tetragonal PdCu3Au4 (No. 123) / r2SCAN meta-GGA / shear modulus: 32 GPa / Young's modulus: 91 GPa